adsorbed ClF3 on an unsupported WSe2 monolayer, intact molecule, surface coverage 0.66 nm^-2
functional: RPBE-D3//r²SCAN+rVV10
remark: not checked against measurements
electronic adsorption energy ΔE_ads, exothermic negative: -0.44 eV

the gas-phase dissociative electron attachment e⁻ + TiCl3(NSi2H6) → TiCl3⁻ + NSi2H6
functional: CCSD(T)//ωB97X-D3(BJ)
remark: not checked against measurements; a large triples correction
thermochemical threshold at 0 K: 2.11 eV